Calculated properties

Si(100)-(2×1) with the dangling bond of each dimer atom saturated by H, band of the bend of CH bonded to two C and Ru (the 5th highest in wavenumber of 6 such; 2 modes per cell) at the reacting site after the step Si-H* + RuCp2 → Si-Ru(C5H5)* + CpH, 1.2 nm² cell by r2SCAN+rVV10 (remark: the product may have lower forms) -> harmonic wavenumber of the band's lowest mode 911 cm-1, harmonic wavenumber of the band's highest mode 923 cm-1
α-cristobalite SiO2(101) with 4.9 single silanols per nm², band of the C-H stretch of CH bonded to two C (5 modes per cell) at the reacting site after the step O-H* + SiPh(OMe)3 → O-SiPh(OMe)2* + MeOH, 1.6 nm² cell by r2SCAN+rVV10 (remark: such values missed their lab check in r2SCAN+rVV10; the product may have lower forms) -> harmonic wavenumber of the band's lowest mode 3128 cm-1, harmonic wavenumber of the band's highest mode 3179 cm-1, harmonic wavenumber (as seen by a field normal to the surface) 3171 cm-1, harmonic wavenumber (as seen by a field parallel to the surface) 3151 cm-1